Simulation summary

crystal, space group, system, method, remark, result
Sr3ZrTi2O9 (strontium zirconium titanium oxide), "Cmmm, #65", "-2.25% biaxial strain in the (001) plane, other dimensions held", r2SCAN meta-GGA, doubtful, directionally averaged hole effective mass (harmonic mean) 1.240 m_0
In2AlGaSe2Te2, -, sheet, SCAN, -, directionally averaged hole effective mass (harmonic mean) 0.254 m_0
HfGeSi2O8, "Pmmm, #47", at 5 GPa, GGA-PBEsol, -, directionally averaged hole effective mass (harmonic mean) 1.669 m_0
Ti2Si3C5, "P3m1, #156", -0.5% uniaxial strain along [0001], GGA-PBEsol, doubtful, directionally averaged hole effective mass (harmonic mean) 1.784 m_0
RbScH4 (rubidium scandium hydride), "I-4m2, #119", -, GGA-PBEsol, -, directionally averaged hole effective mass (harmonic mean) 0.735 m_0
RbO3Br, "R3m, #160", -, r2SCAN meta-GGA, -, directionally averaged hole effective mass (harmonic mean) 2.267 m_0
bismuth(III) phosphate, "Cmcm, #63", -, r2SCAN meta-GGA, -, directionally averaged hole effective mass (harmonic mean) 0.715 m_0
Cd2Zn2S3Se, "P3m1, #156", -, r2SCAN meta-GGA, -, directionally averaged hole effective mass (harmonic mean) 0.382 m_0
scandium aluminate, "Cm, #8", -2.4% uniaxial strain along [001], GGA-PBE, -, directionally averaged hole effective mass (harmonic mean) 2.808 m_0
LaBiGa2O6, P4/mmm, at 6 GPa, mBJ, doubtful, directionally averaged hole effective mass (harmonic mean) 1.429 m_0
Zn2InAl3O8, R-3m, +3.6% shear strain between [1-100] and [0001], GGA-PBEsol, -, directionally averaged hole effective mass (harmonic mean) 1.701 m_0; total energy per atom referenced to zero strain 3.298 meV atom⁻¹; shear component of the stress tensor 2.850 GPa
InGaAl2O6, R3, -, r2SCAN meta-GGA, doubtful, directionally averaged hole effective mass (harmonic mean) 1.914 m_0
Li2PbTa2O7 (lithium lead tantalum oxide), "I4/mmm, #139", -, r2SCAN meta-GGA, -, directionally averaged hole effective mass (harmonic mean) 0.987 m_0
W2MoO9, P-3m1, "+2.4% biaxial strain in the (11-20) plane, other dimensions held", GGA-PBEsol, doubtful, directionally averaged hole effective mass (harmonic mean) 1.762 m_0
ordered Ge0.5Si0.5O2, "P2, #3", -, GGA-PBEsol, doubtful, directionally averaged hole effective mass (harmonic mean) 4.682 m_0
B2NP, P3m1, -, GGA-PBE, -, directionally averaged hole effective mass (harmonic mean) 0.320 m_0; arithmetic mean of the Voigt and Reuss shear moduli 185.3 GPa; Young's modulus (Voigt–Reuss–Hill average) 431.4 GPa; C11 444.1 GPa; C12 94.22 GPa
LaBi5Al2O12 (lanthanum bismuth aluminum oxide), "Cm, #8", -, r2SCAN meta-GGA, doubtful, directionally averaged hole effective mass (harmonic mean) 2.170 m_0
TaNbAs2O10, "Pm, #6", on the lattice of TaNbV2O10, mBJ, doubtful, directionally averaged hole effective mass (harmonic mean) 2.646 m_0
Sn5MgS6, P4mm, -, r2SCAN+rVV10, -, directionally averaged hole effective mass (harmonic mean) 0.576 m_0
Ge3HfTi2O9, "P4mm, #99", -, RPBE, -, directionally averaged hole effective mass (harmonic mean) 0.793 m_0
Sc2Ge2O5, P-3m1, -, r2SCAN+rVV10, doubtful, directionally averaged hole effective mass (harmonic mean) 1.045 m_0
Y2C2N4O, "C2/c, #15", "+1% biaxial strain in the (001) plane, other dimensions held", GGA-PBE, doubtful, directionally averaged hole effective mass (harmonic mean) 1.596 m_0
ilmenite cadmium metastannate, "R-3, #148", +1.5% biaxial strain in the (11-20) plane, GGA-PBEsol, doubtful, directionally averaged hole effective mass (harmonic mean) 2.713 m_0
In2AlP3 (indium aluminum phosphide), "P3m1, #156", -0.8% uniaxial strain along [0001], GLLB-SC, -, directionally averaged hole effective mass (harmonic mean) 0.257 m_0